First-principles data

At the HSE06 level, an added S atom (bonded to 3 Al at 2.16 to 2.29 Å; 5.3 Å into the amorphous Al2O3 from the interface) at an O vacancy with added S (charge 0; 5.3 Å into the amorphous Al2O3 from the interface) in a stack of amorphous Al2O3/amorphous InGaZnO4 heterostructure (remark: one small model of the interface) shows a sulfur partial atomic charge (IAO scheme, ground state) of -0.40 e.